According to LDA on PBEsol geometries, cobalt atoms randomly occupying silicon lattice sites in dicobalt silicide (Pnma) (3.1 per 100 lattice sites, or 9% of the Si sites, begun with parallel moments) (remark: any ferromagnetism of this host is weak, and may not be real) has a mean absolute local magnetic moment of 0.29 Bohr magnetons and a highest absolute value of the atom-resolved magnetic moments m$_i$ of 1.62 Bohr magnetons.

According to HSE06 on r2SCAN geometries, a Zn atom (bonded to 3 O; 3.98 Å from the defect) at an O vacancy holding one H (charge +1; as H on metal; the missing O was bonded to 2 Ga and 1 Zn; nearest metals Ga at 1.9 Å, Zn at 2.0 Å, Ga at 2.5 Å, Ga at 2.5 Å and Zn at 3.5 Å) in amorphous ternary oxide containing gallium and zinc in a mole ratio of 2 to 1 (remark: such values missed their lab check; a learned potential made the glass; includes a lasting rearrangement of the glass) has a ⁶⁷Zn NQCC (C_Q) of 53.6 MHz.